Simulation summary

Within DFT (LDA), a NiZnAl$_4$(100) slab (space group I422) (6.0 Å film) (remark: doubtful: it includes the strain energy of another functional's geometry) is found to have a surface formation energy of 1.29 J m-2.

a diamond cubic Si(001) slab (space group Fd$\bar{3}$m) (6.8 Å film, hydrogen-capped) was studied in DFT-PBE, where its surface energy referenced to the bulk and molecular H$_2$ equals 0.466 J m-2.